Computed values

Crystal & Symmetry & System & Functional & Remark & Energy of substitution [eV] \\
\hline
B$_3$P$_2$As & Pmm2, #25 & substitutional Ge on the B site ($\mathrm{Ge_{B}}$) (site 2 of 4), sublattice concentration 1/12 & PBEsol & - & 2.49 \\
Cu3PS4 & Pmn21 & Te substituting for Cu (site 1 of 2), 1 in 12 & MACE-MPA-0 (machine-learned potential) & - & 2.51 \\
Cd4ZnS4Te & R3m & Cu substituting for Cd (site 4 of 4), 1 in 16 & r2SCAN & - & 1.40 \\
ReUB$_3$ & P6$_3$/mmc, #194 & substitutional La on the U site ($\mathrm{La_{U}}$), sublattice concentration 1/6 & PET-OMat-S (machine-learned potential) & - & 1.66 \\
Ga$_2$In$_6$As$_5$Sb$_3$ & Pm, #6 & substitutional Sn on the As site ($\mathrm{Sn_{As}}$) (site 3 of 5), sublattice concentration 1/10 & MACE-MPA-0 (machine-learned potential) & - & 0.63 \\
Ag2Al2S3Te & C2 & Cl substituting for S (site 1 of 2), 1 in 12 & vdW-DF3-opt2 & - & 1.43 \\
Sn$_3$TaS$_4$Se$_4$ & Pm, #6 & substitutional As on the Se site ($\mathrm{As_{Se}}$) (site 1 of 3), sublattice concentration 1/8 & HSE06+D3(BJ) & - & 1.07 \\
ordered Hg$_{0.6}$Zn$_{0.4}$Te & C2, #5 & substitutional Ag on the Hg site ($\mathrm{Ag_{Hg}}$) (site 2 of 2), sublattice concentration 1/9 & HSE06 & doubtful: it includes the strain energy of another functional's geometry & 0.83 \\